DFT results

| formula | symmetry | case | theory | average DOS within approximately ±0.2 eV of the Fermi level [states/eV per atom] |
|---|---|---|---|---|
| SnPd6La2 | P-3m1 | (10-11)-oriented surface, film thickness 11.6 Å | hybrid DFT (HSE06) | 0.414 |
| Zr6AlN | R-3 | - | vdW-DF-C09 | 0.958 |